{"compound": "Hf4CN", "space_group": "I41md", "method": "hybrid DFT (HSE06)", "remark": "doubtful: it includes the strain energy of another functional's geometry", "ΔH_f [eV/atom]": -1.01}